Task: estimate the MACE-MPA-0 (machine-learned potential) result for SrAlGaB2O7 [#146] (+3% biaxial strain parallel to (0001), zero out-of-plane strain).
Answer: softest optical mode frequency at q = 0 (negative if unstable) 59.95 cm⁻¹

Q: What does HSE give for Sr2AsI [#166] (+3% strain along [1-100], no Poisson relaxation)?
A: The softest optical mode frequency at q = 0 (negative if unstable) is 44.50 cm⁻¹.

Q: What does GGA-PBEsol give for ZnTaPt2 [Pmm2]?
A: The softest optical mode frequency at q = 0 (negative if unstable) is 62.81 cm⁻¹, the e-ph coupling constant is 0.613 and the 300 K electron mean free path is 4.080 nm.

Task: estimate the HSE result for HfTiC [#69].
Answer: softest optical mode frequency at q = 0 (negative if unstable) 16.22 cm⁻¹

Task: estimate the GGA-PBEsol result for NbMo3 [Fm-3m].
Answer: softest optical mode frequency at q = 0 (negative if unstable) 218.2 cm⁻¹

Task: estimate the MACE-MPA-0 (machine-learned potential) result for γ-cesium lead iodide (biaxially strained by +0.5% in the (001) plane).
Answer: softest optical mode frequency at q = 0 (negative if unstable) 14.81 cm⁻¹

Q: What does SevenNet-0 (machine-learned potential) give for Zr2Zn3Si [#25] (same cell size and shape as Zr2Zn3Ga)?
A: The softest optical mode frequency at q = 0 (negative if unstable) is 65.29 cm⁻¹.

Task: estimate the MACE-MPA-0 (machine-learned potential) result for ZrMoZn6 [P4/mmm].
Answer: softest optical mode frequency at q = 0 (negative if unstable) -49.47 cm⁻¹

Q: What does CHGNet 0.3.0 (machine-learned potential) give for Cu2In [#63] (+1.5% biaxial strain parallel to (001), zero out-of-plane strain)?
A: The softest optical mode frequency at q = 0 (negative if unstable) is 46.19 cm⁻¹.

Q: What does GGA-PBEsol give for YAg [P63/mmc]?
A: The softest optical mode frequency at q = 0 (negative if unstable) is 93.61 cm⁻¹.

Q: What does GGA-PBEsol give for Be2CdZn2S5 [#160] (same cell size and shape as Be2CdZn2Se5)?
A: The softest optical mode frequency at q = 0 (negative if unstable) is 44.87 cm⁻¹, the orientationally averaged electronic relative permittivity εr,∞ is 5.873, the long-wavelength index of refraction (isotropic average) is 2.424 and the linear birefringence (e-ray index minus o-ray index) is 0.056.

Q: What does HSE give for CsNbO3 (cesium niobate) [#160]?
A: The softest optical mode frequency at q = 0 (negative if unstable) is 147.7 cm⁻¹.

Q: What does GGA-PBEsol give for Co2N [Pnnm]?
A: The softest optical mode frequency at q = 0 (negative if unstable) is 110.0 cm⁻¹.

Q: What does GFN1-xTB (tight binding) give for B1 indium phosphide (-0.75% uniaxial deformation along [111])?
A: The softest optical mode frequency at q = 0 (negative if unstable) is 237.2 cm⁻¹.

Q: What does HSE give for 3R-LaCuO2?
A: The softest optical mode frequency at q = 0 (negative if unstable) is 115.8 cm⁻¹.

Q: What does PET-OMAD-S (machine-learned potential) give for ordered CdS0.75Te0.25 [#8] (-0.5% uniaxial deformation along [100])?
A: The softest optical mode frequency at q = 0 (negative if unstable) is 27.72 cm⁻¹.